{"formula": "AgAl", "sg": "I4mm", "case": "neutral Ag vacancy (site 4 of 4), 24-atom cell, Al-rich", "xc": "mBEEF", "remark": "doubtful: it includes the strain energy of another functional's geometry", "energy of formation [eV]": 0.54}